[r²SCAN+rVV10] (-111)-oriented monoclinic HfO₂ after surface hydroxylation (2.3 × 10¹⁴ terminal and 2.3 × 10¹⁴ bridging OH groups/cm²), surface Hf atom (bonded to 6 O, and to F of the adsorbate; 1.8 Å below the adsorbate-free surface's top heavy atom) beside intact adsorbed XeF2, 0.76 nm⁻² coverage (remark: at best metastable, as a reacted form is lower): minimum Hf–O bond length = 2.03 Å, largest bond length d(Hf–O) = 2.24 Å, distance from surface Hf to the bonded F atom of the adsorbate = 2.26 Å